Computed values

| formula | system | method | remark | result |
|---|---|---|---|---|
| RuAl(110)/Pca2_1-Hf0.5Zr0.5O2(001)/RuAl(110) heterostructure under short-circuit boundary conditions | 8 cation planes thick, ordered alloy, CsCl-type RuAl strained to fit the film, abrupt single-domain model, polarization counted from cubic fluorite, with 1 O removed for each outermost cation at its top interface, at the bottom electrode | r2SCAN+rVV10 | this method missed its lab check; includes any change in the interface's bonding | ΔΦB for electrons (P away from electrode − P toward electrode) -0.35 eV; effective screening length λ -0.032 Å |
| ferroelectric Pca2_1 Hf0.5Zr0.5O2(001) film sandwiched between W(110) electrodes under short-circuit conditions | 8 cation planes thick, ordered alloy, bcc W strained to fit the film, abrupt single-domain model, polarization counted from cubic fluorite, with 1/2 O added and 1/2 H added for each outermost cation at its top interface, at the bottom electrode | RPBE on r2SCAN+rVV10 geometries | the same calculation in r2SCAN+rVV10 missed its lab check; includes any change in the interface's bonding | ΔΦB for electrons (P away from electrode − P toward electrode) -0.46 eV |